| formula | case | functional | remark | result |
|---|---|---|---|---|
| *Ta(NH)F4 → *Ta(HF)NF3 on ε-TaN(10-11) (N-terminated) | - | RPBE//rev-vdW-DF2 | - | barrier height from the adsorbed reactant to the transition state 1.46 eV |
| the reaction MoF2* → MoF* + F* on Mo(110) precovered with 6.2 I per nm² | 1.12 nm² cell | RPBE//rev-vdW-DF2 | the saddle has no imaginary mode on a rigid slab | barrier height from the adsorbed reactant to the transition state 0.54 eV; reverse barrier height, E_b,rev, from products at infinite separation on the surface 0.66 eV; transition-state destabilization relative to the clean surface, both energies referenced to the gas (positive = less stable) 1.22 eV |
| reaction PH* → H* + P* on Ni/Si-terminated NiSi(010) (axes b < a < c) | - | optB88-vdW//rev-vdW-DF2 | the same calculation in rev-vdW-DF2 missed its lab check | barrier height from the adsorbed reactant to the transition state 0.17 eV |
| the reaction Ru(C2H5)Cp(CO)2* → RuCp(CO)2* + C2H5* on Ru(0001) precovered with 3.8 NH per nm² | 1.59 nm² cell | optB88-vdW//rev-vdW-DF2 | the same calculation in rev-vdW-DF2 missed its lab check on clean surfaces' barriers | barrier height from the adsorbed reactant to the transition state 0.80 eV; E_a,app (from the gas-phase reactant) -1.45 eV; transition-state destabilization relative to the clean surface, both energies referenced to the gas (positive = less stable) 0.70 eV |